compound  symmetry  case  functional  remark  result
HfMgSb<sub>2</sub>Ti<sub>2</sub>  #107  -  SevenNet-0 (machine-learned potential)  -  bulk modulus K 72 GPa
AuO<sub>6</sub>ScSr<sub>2</sub>  #225  at p = 6 GPa  HSE06+BSE  -  lowest direct exciton binding energy 0.895 eV
S<sub>2</sub>SbSnY<sub>4</sub>  #10  -  WC  -  V/N 24.6 Å³/atom
Ba<sub>3</sub>CaSe<sub>2</sub>Te<sub>2</sub>  #6  -  AM05  doubtful: it includes the strain energy of another functional's geometry  relative energy E<sub>rel</sub> (reference: Cmmm ordering) -38.35 meV/atom